{"compound": "YMnSi", "space_group": "P4/nmm", "method": "optB88-vdW", "mean atomic volume [Å^3/atom]": 18.2}
{"compound": "Ti2Ga", "space_group": "P63/mmc", "method": "GGA-PBEsol", "remark": "without LO-TO splitting", "highest Γ-point phonon frequency [cm⁻¹]": 302}
{"compound": "SrAsPN4", "space_group": "Cc", "system": "at the lattice parameters of CaAsPN4", "method": "r2SCAN meta-GGA", "remark": "without LO-TO splitting", "highest Γ-point phonon frequency [cm⁻¹]": 1083}
{"compound": "Cd8S7O", "space_group": "P3m1", "method": "vdW-DF3-opt2", "m_e* [m₀]": 0.09}